At the RPBE + dilute-defect thermodynamics level, ZrSi in Cmcm, no. 63 (0.2 atomic percent excess zirconium) (remark: the same calculation in r2SCAN missed its lab check on diffusion in compounds; a lower path may exist) shows an effective activation energy at 300 °C of diffusion by the Zr vacancy, formation plus migration (along c) of 7.07 eV, an effective activation energy at 300 °C of diffusion by the Si antisite-vacancy pair, formation plus migration (along c) of 12.79 eV and an effective activation energy at 300 °C of diffusion by the Zr interstitial, formation plus migration (along c) of 7.18 eV.
According to r2SCAN, an O atom (bonded to 1 Ga and 3 Zn at 1.90 to 2.00 Å) in low-density amorphous InGaZnO4 (5.24 g/cm³) (undefected host, quenched structure no. 4) (remark: such values missed their lab check; a learned potential made the glass) has a quadrupole coupling C_Q of ¹⁷O of 1.61 MHz and a field-gradient asymmetry η of 0.46.
According to binary-encounter-Bethe (BEB) theory on Hartree-Fock orbitals with an ωB97M-V threshold, gaseous CMe (name: methylcarbon) (remark: not checked against measurements) has a total electron-impact ionization cross section at 10 eV of 0.126 Å², a total electron-impact ionization cross section at 12 eV of 0.339 Å², a total electron-impact ionization cross section at 15 eV of 0.800 Å², a total electron-impact ionization cross section at 20 eV of 1.78 Å², a total electron-impact ionization cross section at 30 eV of 3.37 Å² and a total electron-impact ionization cross section at 50 eV of 4.69 Å².
According to optB88-vdW//rev-vdW-DF2, F atom transfer from adsorbed SiHF to the Si-terminated NbSi2(10-12) surface, leaving SiH* (remark: the same calculation in rev-vdW-DF2 missed its lab check; the surface itself rearranges) has an activation barrier from the adsorbed reactant of 0.67 eV.
According to transition-state theory on rev-vdW-DF2//r2SCAN+rVV10, the reaction Ru(tmm)(CO)3 → Ru(tmm)(CO)2* + CO* (Ru(tmm)(CO)3 = tricarbonyl(trimethylenemethane)ruthenium) at a full inhibitor layer of methanethiol (bound by MeSH → CH3S* + ½ H2; 6.2 per nm²), less one molecule per cell, on TiN (100), bare (1.78 nm² slab cell, gas phase at 10 Pa) (remark: not checked against measurements; an unconfirmed saddle; other bonds change too; with estimated vibrations) has a log10 of the net rate per site in s⁻¹, ignoring competing reactions (150 °C) of -29.5, a log10 of the net rate per site in s⁻¹, ignoring competing reactions (250 °C) of -24.3 and a log10 of the net rate per site in s⁻¹, ignoring competing reactions (350 °C) of -21.1.
At the B3LYP-D4/C-PCM level, the third intermediate in the aqueous cleavage of the Si-O bond of SiF3-OH by water (3 further explicit waters, in pure water, associative path; at this point: adduct) shows a Si-O distance (bond to the leaving group) of 1.725 Å.
At the transition-state theory on optB88-vdW//r2SCAN+rVV10 level, the reaction N-H* + Ru(EtCp)2 → N-Ru(EtCp)* + EtCpH (Ru(EtCp)2 = bis(ethylcyclopentadienyl)ruthenium) at a full inhibitor layer of HCOOH (bound by HCOOH + NH2* → CHO2* + NH3; 4.3 per nm²) on amorphous Si3N4 with 4.3 NH2 and 4.3 NH per nm² (1.16 nm² cell, gas at 10 Pa) (remark: not checked against measurements; its edge-sharing tetrahedra may be unusually reactive; one patch of a glass that a learned potential made; the slab has a lower form; with estimated vibrations) shows a log10 of the net rate per site in s⁻¹, ignoring competing reactions (150 °C) of -18.6, a log10 of the net rate per site in s⁻¹, ignoring competing reactions (250 °C) of -14.6 and a log10 of the net rate per site in s⁻¹, ignoring competing reactions (350 °C) of -12.4.
According to CCSD(T)//ωB97X-D3(BJ), the gas-phase formation of Hf(CH3O)F3 and HF from HfF4 and CH3OH by protonolysis (remark: the same calculation in ωB97M-V missed its lab check on transition metals' reaction enthalpies) has a reaction enthalpy at 298 K of 24.4 kJ/mol.
At the r2SCAN ΔSCF on r2SCAN+rVV10 geometries level, a surface Ru atom (bonded to H, 6 Al and 4 Ru, and to C and Hf of the adsorbate; 0.2 Å above the adsorbate-free surface's top heavy atom) beside reacted HfCp(NMe2)3 (split into C11H22HfN3 (on Al and Ru) and H (on Ru)) on bare RuAl(110) (coverage 1.00 per nm²) (remark: its lab check passed, but had no case like this; its calibration, in a metal, may not carry over; other products may be lower) shows a core-level Ru 3d5/2 binding energy (from the Fermi level, calibrated to one measured line) of 279.40 eV.
According to transition-state theory on HSE06-D3(BJ)//r2SCAN+rVV10, the reaction Mo(CO)6 → Mo(CO)5* + CO at a full inhibitor layer of acetic acid (bound by AcOH + OH* → C2H3O2* + H2O; 3.4 per nm²) on amorphous SiO2 with 4.1 OH per nm² (1.45 nm² cell, gas at 10 Pa) (remark: not checked against measurements; one patch of a glass that a learned potential made; the slab has a lower form; with estimated vibrations) has a log10 of the rate constant of the reaction from the adsorbed state in s⁻¹ (250 °C) of -1.9.
At the ωB97M-V/SMD//B3LYP-D4 with 12 explicit outer waters level, the aqueous equilibrium [SiO2F2]²⁻ + HF + H2O ⇌ [SiF3(OH)3]²⁻ (remark: not checked against measurements, and ωB97M-V/SMD's mean absolute error on binding constants is 1.8 log units) shows a log10 of the equilibrium constant at 25 °C of 4.6 and a standard Gibbs energy of reaction at 25 °C of -26.3 kJ/mol.
At the HSE06 on r2SCAN geometries level, an O atom (bonded to 2 In, 1 Ga and 1 Zn; to 1 Ga and 2 Zn without the defect; 3.49 Å from the defect) at an O vacancy (charge 0; the missing O was bonded to 1 In, 1 Ga and 2 Zn; nearest metals Ga at 1.7 Å, In at 1.9 Å, Zn at 2.0 Å, Zn at 2.6 Å and Ga at 2.8 Å) in amorphous In-Ga-Zn oxide (In:Ga:Zn = 2:1:3) (remark: such values missed their lab check; a learned potential made the glass; it may ionize in a larger cell) shows a quadrupole coupling C_Q of ¹⁷O of -2.52 MHz.
At the rev-vdW-DF2//r2SCAN+rVV10 level, the reaction O-H* + MoO2Cl2 → O-MoO2Cl* + HCl at a full inhibitor layer of HCOOH (bound by HCOOH + OH* → CHO2* + H2O; 4.5 per nm²), less one molecule per cell, on OH-terminated amorphous Al2O3 (7.2 OH nm⁻²) (simulation cell cross-section 1.11 nm²) (remark: not checked against measurements; one patch of a glass that a learned potential made; the slab has a lower form) shows a reaction energy (from the separated reactants to the adsorbed products) of 0.04 eV and a reaction energy (from the separated reactants to the separated products) of 0.51 eV.
At the r2SCAN+rVV10 level, the reaction O-Hf(NEtMe)3* + H2O → O-Hf(NEtMe)2(OH)* + HNEtMe (co-reactant's ligand exchange; following O-H* + Hf(NEtMe)4 → O-Hf(NEtMe)3* + HNEtMe; the grafted Hf is bonded to two O and one OH of the surface) on hydroxylated monoclinic HfO2(001), with 7.6 bridging OH per nm² (1.06 nm² cell) (remark: this method missed its lab check on barriers; a higher saddle may lie on the way; the barrier may be largely the molecule's release from another site) shows an activation barrier (from the adsorbed state) of 0.90 eV, a transition-state energy (relative to the separated reactants) of -0.10 eV and a reverse barrier (from the adsorbed products) of 1.07 eV.
According to r2SCAN+rVV10, N2H4/W(110), clean surface (molecularly adsorbed at 0.88 per nm²) (remark: this method missed its lab check) has an adsorption energy (negative if bound) of -2.04 eV.
At the r2SCAN+rVV10//rev-vdW-DF2 level, HfSi (210) in Pnma, no. 62 (outer planes as cut: Si2/Hf2/Hf2/Si2 at depths of 0.0/0.2/0.7/0.8 Å, axes: 6.9 × 3.8 × 5.2 Å) (remark: not checked against measurements) shows a surface energy of 1.85 J/m².
According to r2SCAN-D4//rev-vdW-DF2, solid Ga(C3H9As)Br3 (C3H9As has SMILES C[As](C)C) (molecular crystal, space group P21/m, 2 formula units per primitive cell) (remark: the same calculation in rev-vdW-DF2 missed its lab check on differences between like compounds; melting and decomposition are ignored; this method overstates metal-organics' vapor pressures, on average over tenfold) has a log10 of the vapor pressure in Pa (25 °C) of -2.1, a log10 of the vapor pressure in Pa (100 °C) of 1.5, a log10 of the vapor pressure in Pa (150 °C) of 3.2, a log10 of the vapor pressure in Pa (200 °C) of 4.5 and a sublimation temperature at a vapor pressure of 1 Torr of 391 K.
At the LAK on r2SCAN geometries level, an O atom (bonded to 2 In and 2 Zn; 3.06 Å from the defect) at an O vacancy (charge 0; the missing O was bonded to 2 In and 2 Zn; nearest metals In at 1.7 Å, Zn at 2.2 Å, In at 2.4 Å, Zn at 2.6 Å and Zn at 3.3 Å) in amorphous In-Zn oxide (In:Zn = 2:1) (remark: such values missed their lab check; a learned potential made the glass) shows a quadrupole coupling C_Q of ¹⁷O of 2.28 MHz.
At the rev-vdW-DF2//r2SCAN+rVV10 level, TiCl4 adsorbed on fluorinated hexagonal La2O3(0001), with 15.0 F per nm² (molecularly adsorbed at 0.83 per nm²) (remark: not checked against measurements; one of several forms of this termination; the surface is metastable, as it has a lower form) shows an adsorption energy (negative if bound) of -0.68 eV.
At the HSE06 on r2SCAN geometries level, LiNbO3 in R3c (LiNbO3-type structure, in tension along [10-10], other stresses relaxed) (remark: the same calculation in r2SCAN missed its lab check; the functionals may not fail in the same way) shows an ideal tensile strength (estimated at r2SCAN's peak strain) of 8.27 GPa.
At the PBE0-D3(BJ)//ωB97X-D3(BJ) level, the gas-phase dissociative ionization e⁻ + In(hmds) → In + hmds⁺ (rearranged) + 2 e⁻ (hmds: bis(trimethylsilyl)amido) (remark: not checked against measurements) shows a thermochemical threshold energy at 0 K of 9.01 eV.
At the r2SCAN+rVV10 level, aluminum-doped tetragonal HfO2 (P42/nmc), 6.25% of cation sites, with O vacancies on 1.56% (compensating) plus 1.56% (uncompensated) of O sites (zero external stress, random alloy modelled by one Hf30Al2O62 SQS) (remark: this method missed its lab check; the tetragonal cell is distorted, and is tetragonal only on average; the cell is held, and may deform if free) shows a mean static permittivity (at fixed strain) of 27.8, a lowest principal static permittivity (at fixed strain) of 20.3, a middle principal static permittivity (at fixed strain) of 29.8 and a highest principal static permittivity (at fixed strain) of 33.4.
According to LC-ωPBE-D3(BJ)/SMD//B3LYP-D4, the aqueous cleavage of the Si-F bond of Si(OSiH3)(OH)2-F (a cluster model of fluorinated SiO2) by water (helped by HF) (3 further explicit waters, etchant at 1 mol/L, associative path) (remark: this method missed its lab check) has a Gibbs energy of the reactant complex relative to the separated reactants (25 °C) of 18.3 kJ/mol, a Gibbs energy of the first transition state relative to the separated reactants (Si-O forms and H transfer, 25 °C) of 65.9 kJ/mol, a Gibbs energy of the intermediate relative to the separated reactants (adduct, 25 °C) of 53.4 kJ/mol, a Gibbs energy of the second transition state relative to the separated reactants (Si-F breaks and H transfer, 25 °C) of 76.5 kJ/mol and a Gibbs energy of the product complex relative to the separated reactants (25 °C) of 40.3 kJ/mol.
At the r2SCAN level, an extra Ni atom in amorphous CaMgSi2O6 (charge 0, mean over cells' lowest sites) (remark: this method missed its lab check; a learned potential made the glass) shows a distance from Ni to its nearest atom of 1.83 Å.